Computed values

| formula | symmetry | case | theory | remark | ionization energy [eV] |
|---|---|---|---|---|---|
| tetragonal VPO$_5$ (vanadyl phosphate) | No. 129 | two-dimensional (2D) nanosheet, 1-layer | HISS | - | 9.54 |
| monoclinic La$_2$YCu$_3$O$_6$ | No. 12 | (110)-oriented surface, 3.6-Å-thick slab | HSE06 | - | 5.00 |
| trigonal Li$_2$TeF$_6$ | No. 162 | (10$\bar{1}$0)-oriented surface, 13.1-Å-thick slab | r2SCAN | - | 6.15 |
| rhombohedral HgInPSe | No. 160 | (11$\bar{2}$0)-oriented surface, 6.3-Å-thick slab | r2SCAN+SOC | - | 5.57 |
| rhombohedral ordered In$_{0.8}$Ga$_{0.2}$As$_{0.6}$Sb$_{0.4}$ | No. 160 | (11$\bar{2}$0)-oriented surface, 4.4-Å-thick slab | LDA | - | 5.16 |
| Zn$_2$Ge$_3$O$_8$ | - | (100)-oriented slab, ca. 10 Å thick, in the ordered crystal's own setting, outermost Zn sites occupied by Cd | PBEsol | - | 4.90 |
| ordered ScSbSe$_{1.5}$Te$_{1.5}$ | - | two-dimensional (2D) nanosheet | PBEsol | doubtful | 4.84 |
| monoclinic ordered Bi$_2$S$_{2.5}$Se$_{0.5}$ | No. 12 | (010)-oriented surface, 8.1-Å-thick slab | r2SCAN | - | 5.52 |